Computed values

* gaseous BH(NH3), name: amminehydridoboron: B2GP-PLYP-D3(BJ)//ωB97X-D3(BJ) (remark: not checked against measurements; the ion is at best metastable) anion vertical detachment energy (the anion is in loosely held pieces) 0.44 eV
* wurtzite AlN with B on 25% of the cation sites, with the dopants filling adjacent basal planes in turn, stress-free, Al36B12N48 cell: PBEsol (remark: the same calculation in r2SCAN+rVV10 missed its lab check) electromechanical coupling kt² 5.9 %
* bulk crystalline HfO2 (space group P21/c), etch reaction HfO2(s) + 4 Htfac(g) → Hf(tfac)4(g) + 2 H2O(g) (tfac = trifluoroacetylacetonate): HSE06-D3(BJ)//r2SCAN+rVV10 (remark: only r2SCAN+rVV10 has a lab check's verdict) overall reaction energy per atom removed 0.04 eV
* bare RuAl(110), surface Al atom (bonded to 6 Ru and 2 Al, and to O of the adsorbate; level with the adsorbate-free surface's top heavy atom; one of 3 alike) beside reacted O3 (split into 3 × O (on Al and Ru)), coverage 1.00 per nm²: PBEsol ΔSCF on r2SCAN+rVV10 geometries (remark: its lab check passed, but had no case like this; other products may be lower) core-level Al 2p3/2 binding-energy shift (relative to the substrate's own line) 0.31 eV